Simulation summary

## the reaction Sc(N(CH3)2)3* → Sc(CH3NCH2)(N(CH3)2)2* + H* on Al/Sc-terminated Al3Sc(111) precovered with 3.4 N(CH3)2 per nm², 2.03 nm² cell
optB88-vdW//rev-vdW-DF2 results
remark: the same calculation in rev-vdW-DF2 missed its lab check on clean surfaces' barriers; the layer rearranges into a higher form than its reference, and a lower one may exist; an adsorbed state may be short-lived; the surface itself rearranges
activation energy from the adsorbed reactant: 0.78 eV

## TiN(111) with 1 ML NH on the next N sites and adsorbed NbCl5, coverage 1.08 per nm², intact
r2SCAN+rVV10 results
remark: an idealized termination
minimum H-bond length, surface N-H···Cl (H···acceptor distance): 2.54 Å
largest adsorption-induced change in Nb-Cl bond length: 0.112 Å

## H2O2 cleavage of the In-N bond in InCl2(H2O)-NHIn(OH)2(H2O), a cluster model of InN, in aqueous solution, with the O-O bond of H2O2 left intact, 3 further explicit waters, etchant at 1 mol/L, a path on which the metal first binds the new group
ωB97M-V/SMD//B3LYP-D4 results
remark: this method missed its lab check; includes the metal's uptake of water; the metal may hold too few waters; forms with a further bridge, which can be much lower, were left out
free energy of the pre-reaction complex with respect to the isolated reactants at 25 °C: -26.6 kJ mol⁻¹
first transition-state free energy with respect to infinitely separated reactants (indium–oxygen bond formation and hydrogen transfer, 25 °C): -8.8 kJ mol⁻¹
free energy at 25 °C of the intermediate with the bond unbroken and a new non-aqua ligand on the metal centre, relative to the isolated reactants: -28.3 kJ mol⁻¹
free energy of the second transition state (In–N bond breaking and 2 hydrogen transfers) with respect to the isolated reactants at 25 °C: 33.0 kJ mol⁻¹
free energy of the product complex with respect to the isolated reactants at 25 °C: -46.7 kJ mol⁻¹

## monoclinic hafnium dioxide, Lu_Hf–V_O pair, on the O site with 3 Hf neighbours at a mean 2.08 Å, net spin 0 μB at charge +1 and 1 μB at charge 0, in a metastable form at charge 0
r2SCAN + one-dimensional multiphonon theory with HSE06 coupling results
remark: the host also self-traps holes; other routes probably dominate; such values missed their lab check badly, and real capture can be far faster
direct nonradiative multiphonon hole capture cross section at T = 300 K, initial charge state 0: 6.2e-24 cm²

## carbon (space group #227), Ge_C–S_C pair, charge -1, spin 1/2, about Cs symmetry, nucleus: C with 4 C at 1.51 to 1.59 Å, 4.17 Å from the atom with the most spin, mean of 2 alike
r2SCAN on HSE06 geometries results
remark: in a test radical the isotropic part was over 25% off the all-electron value
A_iso(¹³C): 22.2 MHz
dipolar ¹³C hyperfine coupling constant T (A∥ = a_iso + 2T): -0.38 MHz

## SiHCl3* → SiHCl2* + Cl* on Ru/Si-terminated RuSi(110) (CsCl-type) with 14.4 Si per nm² already adsorbed, 0.97 nm² cell
harmonic transition-state theory on RPBE//rev-vdW-DF2 results
remark: the surface itself rearranges; the reactant is unbound in this method, so this means little
log10 k_fwd (s⁻¹) at 200 °C: 2.0
log10 k_fwd (s⁻¹) at 300 °C: 3.8
log10 k_fwd (s⁻¹) at 400 °C: 5.1

## HfSiO4 (space group I41/amd), Er on Si's site
r2SCAN with HSE06 band edges + a polaron self-interaction correction results
remark: the host's gap may be too narrow; the carriers probably lie mostly on the host's atoms; this method missed its lab check; 4f levels left out
ε(0/−) − Ev: 2.08 eV
Ec − ε(0/−): 5.17 eV

## Ag diffusion along the coincidence interface of Cu(111) with bcc Ta(110), matched at 14:10 surface cells, rotated by 10.2°, Ta strained by 3.1% and -2.7%
PBEsol results
remark: the same calculation in r2SCAN missed its lab check; an idealized interface
activation energy Q for diffusion parallel to [-101], incl. any defect formation: 1.58 eV
activation energy Q for diffusion parallel to [1-21], incl. any defect formation: 1.58 eV
activation energy in the easiest direction minus the bulk value: -0.34 eV
Qgb − Qv + E_seg (minimum over directions, E_seg < 0 for segregation): -0.51 eV

## the reaction Si3H8* + F* → SiH3SiH2SiH2* + HF* on Si-terminated tetragonal WSi2(112) precovered with 14.5 F per nm², 1.24 nm² cell
optB88-vdW//rev-vdW-DF2 results
remark: the same calculation in rev-vdW-DF2 missed its lab check on clean surfaces' barriers; the surface itself rearranges; the layer rearranges into a lower form than its reference; the layer has a lower arrangement that the search missed; may include a further rebuilding of the surface
transition-state energy relative to the separately adsorbed reactants: 1.94 eV

## non-crystalline In-Zn oxide of metal composition In:Zn = 1:1, O atom (bonded to 4 In; 3.51 Å from the defect) at an O vacancy with one H 4.1 Å away (charge -1; as H on metal; the missing O was bonded to 2 In and 2 Zn; the metals nearest to the vacant site are Zn at 1.6 Å, In at 1.8 Å, In at 2.5 Å, In at 3.1 Å and Zn at 3.3 Å)
HSE06 on r2SCAN geometries results
remark: such values missed their lab check; a learned potential made the glass; metals trap two of the electrons, and in HSE06 such forms are almost never as stable as charge +1
¹⁷O QCC (C_Q): 2.53 MHz

## bare monoclinic ZrO2(-111), reaction Zr* + 2 B(CH3)3(g) → [2 B in Zr's place, with 2 CH3 adsorbed]* + Zr(CH3)4(g) at a top Zr atom (originally bonded to 6 O), 1.33 nm² cell
r2SCAN+rVV10 results
remark: not checked against measurements
conversion reaction energy: 3.59 eV

## Ni2Al3 (space group P-3m1), interstitial N, most stable site, N next to 4 Al, host Ni displaced off the lattice sites
r2SCAN results
remark: rough, from a coarse k-mesh
relaxation volume ΔV_rel: 2.4 Å3

## (0001) face of beta-Si3N4 carrying 6.0 NH2 sites and 6.0 NH sites per nm², band of the antisymmetric deformation of CH3 bonded to O (4 modes per cell) at the reacting site after the step N-H* + SiPh(OMe)3 → N-SiPh(OMe)2* + MeOH, 1.5 nm² cell
rev-vdW-DF2 results
remark: not checked against measurements; the product may have lower forms
absolute IR intensity A per cell (E-field perpendicular to the surface): 3.3 km/mol

## Ti on Hf's site in a stack of amorphous HfO2 between Ru(0001) electrodes, 2.8 Å from the electrode's outer plane at interface 1, at a site bonded to 5 O + 3 Ru, 10.5×10¹³ per cm²
LAK results
remark: one site in one model; includes a wider rearrangement of the stack; far spins add noise; not checked against measurements
formation energy at the electrode Fermi level, referenced to hcp Ti and hcp Hf: 0.82 eV

## HfF4(100) with an extra HfF4 formula unit, reaction HfI3* + F* + SiI4(g) → HfI4* + SiFI3(g) at the added Hf atom (originally bonded to 6 F), 1.52 nm² cell
HSE06-D3(BJ)//r2SCAN+rVV10 results
remark: not checked against measurements
energy change on ligand uptake: 0.07 eV

## *Mo(CH2CHCHCH2)3 → *Mo(CH2CHCHCH2)2(CH2CHCHCH) + *H on NH*-precovered Mo(110), 9.1 NH* nm⁻², 1.75 nm² cell
harmonic transition-state theory on r2SCAN+rVV10//rev-vdW-DF2 results
remark: the same calculation in rev-vdW-DF2 missed its lab check on clean surfaces' barriers; an adsorbed state may be short-lived; the layer has a lower arrangement that the search missed; the barrier may be too low, as DFT didn't follow the whole path; may be too fast, as any rise to the separated fragments isn't counted
log10 k_fwd (s⁻¹) at 200 °C: 4.2
log10 k_fwd (s⁻¹) at 300 °C: 5.7
log10 k_fwd (s⁻¹) at 400 °C: 6.8

## surface reaction SiH3Cl_ad → SiH2Cl_ad + H_ad on Si-terminated MoSi2(112) (tetragonal phase) in the presence of 6.5 coadsorbed Br per nm², 1.24 nm² cell
optB88-vdW//rev-vdW-DF2 results
remark: the same calculation in rev-vdW-DF2 missed its lab check on clean surfaces' barriers; the surface itself rearranges; the layer has a lower arrangement that the search missed; the barrier may be too high, as the path starts above the reactants' lowest state; the layer rearranges into a higher form than its reference, and a lower one may exist
activation energy from the adsorbed reactant: 1.10 eV

## wurtzite Al0.67Sc0.33N(0001) capacitor with short-circuited Pt(111) electrodes, 8 cation planes thick, ordered alloy with zigzag chains of the rarer cation, fcc Pt strained to fit the film, abrupt single-domain model, polarized from bottom to top, with one N vacancy in the layer of cation plane 5 from the bottom, one per 55 Å², neutral cell, planes counted from the interface that the polarization points away from
r2SCAN+rVV10 results
remark: not checked against measurements
average cation charge from Bader analysis in cation layer 7: 2.22 e
average cation charge from Bader analysis in cation layer 8: 2.18 e

## orthorhombic Pca2_1 Hf0.5Zr0.5O2 with Al and Gd on 3.12% and 3.12% of the cation sites and compensating V_O on 1.56% of the O sites, stress-free, one quasi-random Hf15Zr15AlGdO63 cell
PBEsol results
remark: not checked against measurements
a: 5.249 Å
lattice constant b: 5.046 Å
c: 5.076 Å

## clean InP(001)-(2×4) mixed-dimer reconstruction, reaction Bi(CH3)3(g) → Bi(CH3)2* + CH3* (dissociative adsorption; Bi(CH3)2 goes to the In atom and CH3 to the P atom) at the two atoms of one dimer (bare In and bare P), 2.77 nm² cell
transition-state theory on rev-vdW-DF2//r2SCAN+rVV10 results
remark: r2SCAN+rVV10 missed its lab check on barriers
common logarithm of the reaction rate in s⁻¹ per open site under 1 Torr of reactant gas at 400 °C: -9.4
common logarithm of the reaction rate in s⁻¹ per open site under 1 Torr of reactant gas at 550 °C: -7.3
common logarithm of the reaction rate in s⁻¹ per open site under 1 Torr of reactant gas at 700 °C: -5.8
base-10 log of the elementary-step rate constant, in s⁻¹, from the adsorbed initial state at 400 °C: -1.7
base-10 log of the elementary-step rate constant, in s⁻¹, from the adsorbed initial state at 550 °C: 0.9
base-10 log of the elementary-step rate constant, in s⁻¹, from the adsorbed initial state at 700 °C: 2.8

## gaseous GeHF2Cl, name: chlorodifluorogermane
G0W0@ωB97X-D3(BJ)//ωB97X-D3(BJ) results
negative of the energy of occupied level 1 relative to vacuum, counted from the highest, degenerate levels grouped: 12.9 eV
negative of the energy of occupied level 2 relative to vacuum, counted from the highest, degenerate levels grouped: 13.0 eV
negative of the energy of occupied level 3 relative to vacuum, counted from the highest, degenerate levels grouped: 13.9 eV
negative of the energy of occupied level 4 relative to vacuum, counted from the highest, degenerate levels grouped: 15.2 eV
negative of the energy of occupied level 5 relative to vacuum, counted from the highest, degenerate levels grouped: 15.2 eV
negative of the energy of occupied level 6 relative to vacuum, counted from the highest, degenerate levels grouped: 15.5 eV

## zinc-blende AlAs (space group F-43m), Zn migration by the vacancy mechanism, path: the lowest for long-range travel, on Al's site, paired with a vacancy of Al, charge -4
HSE06 results
remark: the pair may not be bound; not checked against measurements
migration barrier: 1.75 eV

## quartz (silicon dioxide) (space group #154), As_Si–Sn_Si pair, charge 0, spin 1/2, about C1 symmetry, nucleus: O with 1 Si at 1.63 Å and 1 As at 1.83 Å, 1.83 Å from the atom with the most spin
PBEsol on HSE06 geometries results
remark: this charge is never the stable one
isotropic part of the ¹⁷O hyperfine tensor: -122 MHz
¹⁷O dipolar hyperfine coupling T (A∥ = a_iso + 2T): -35.3 MHz
¹⁷O nuclear quadrupole coupling e²Qq/h: -5.69 MHz
spin-up minus spin-down electron count in the atom's Voronoi cell: 0.215 electrons

## diffusion of the interstitial C along the coincidence interface of Al3Sc(111) with Ti(0001), matched at 1:4 surface cells, rotated by 0°, Ti strained by -1.6% and -1.6%
RPBE results
remark: the same calculation in r2SCAN missed its lab check; an idealized interface; the defect probably lies lower away from the interface
point-defect segregation energy from bulk Al3Sc (negative if exothermic): -1.29 eV

## zirconium trialuminide (space group #139), substrate-free layer, 1.27 nm thick, parallel to the (110) plane, D023 structure, 9 atomic layers, both faces Al-terminated, 300 K, current along [1-10]
PBEsol on rescaled r2SCAN geometries results
remark: not checked against measurements
ballistic conductance per unit width at E − EF = -0.2 eV: 4.88 G₀/nm
ballistic conductance per unit width at E − EF = -0.1 eV: 4.47 G₀/nm
ballistic conductance per unit width at E − EF = +0.1 eV: 4.49 G₀/nm
ballistic conductance per unit width at E − EF = +0.2 eV: 4.79 G₀/nm

## gas-phase reaction of (η5-C5H5)Rh(CO)2 with CH3SH to form Rh(CH3S)(CO)2 and C5H6
ωB97M-V//ωB97X-D3(BJ) results
remark: this method missed its lab check on activation energies; the saddle lies below the separated products; part of the path wasn't followed, so the barrier may be higher
activation enthalpy at 298 K relative to the separated reactants on the singlet surface: 76.3 kJ mol⁻¹

## decomposition of Mo(CH3NCH2)* to Mo* + CH3NCH2* on Si-terminated Mo3Si(110) pre-dosed with 17.7 Si per nm², 1.35 nm² cell
RPBE//rev-vdW-DF2 results
remark: the surface itself rearranges; an adsorbed state may be short-lived; the barrier may be too high, as the path starts above the reactants' lowest state; the search may have missed a lower arrangement of the layer; only an estimate, as no saddle converged
activation energy of the reverse reaction from the separately adsorbed products: 1.52 eV

## interstitial boron impurity just beneath the (100) face of iridium, 1.7 B atoms/nm², most stable site 2.15 to 4.3 Å deep
rev-vdW-DF2 results
remark: the real surface reconstructs, unlike this one
maximum host-atom displacement Δr_max: 0.23 Å
host-lattice strain energy: 1.04 eV

## ruthenium metal (space group #194), Ti_Ru–S_Ru defect pair, 96-site supercell, 2.62 Å apart, on lattice sites 2.65 Å apart, sharing 1 host neighbour
r2SCAN results
nearest S–Ru separation: 2.35 Å
distance of the sulfur atom from its nominal lattice position: 0.51 Å

## amorphous 5:1:3 indium-gallium-zinc oxide, O atom (of a hydroxyl; neighbours Ga at 1.87 Å (which has 4 O), In at 2.18 Å (5 O); H at 0.990 Å; 0.99 Å from the defect) at interstitial H (charge +1; as a hydroxyl; nearest metals In at 2.5 Å, Ga at 2.5 Å, Zn at 2.9 Å, In at 2.9 Å and In at 3.1 Å), 1 eV broadening, energy scale calibrated to ZnO's measured peak
r2SCAN with a full core hole results
remark: such values missed their lab check; a learned potential made the glass; includes a lasting rearrangement of the glass
onset energy of the oxygen K-edge NEXAFS spectrum at the 0.25 Mb level: 533.62 eV
O K-edge XAS centroid (528–548 eV): 539.52 eV
position of the 1st of 3 absorption peaks at the O K edge: 537.7 eV
energy of the 2nd of 3 peaks in the O K-edge XANES: 540.1 eV
energy of the 3rd of 3 peaks in the O K-edge XAS spectrum: 542.6 eV

## threefold-coordinated Ga atom with one dangling bond and three As neighbours, near the interface between HfO2 and GaAs(110), 1.0 Å into the GaAs from interface 1, the upper (110) face of GaAs against HfO2, total charge 0, reaction: Ga• + H2 → Ga-H + H
LC-ωPBE results
remark: one path at one site in one model; an end point may not be fully relaxed; not checked against measurements
reaction energy for infinitely separated reactants and products: 1.18 eV

## pristine bixbyite-type In2O3(111), C atom (bonded to O and 2 C) of intact adsorbed acetylacetone (enol), coverage 0.56 per nm²
PBEsol ΔSCF on r2SCAN+rVV10 geometries results
remark: not checked against measurements; at best metastable, as a reacted form is lower
ΔBE(C 1s) vs. C bound to O and 2 C in Hacac(g), with bonds of 1.25, 1.43 and 1.50 Å to heavy atoms: -1.76 eV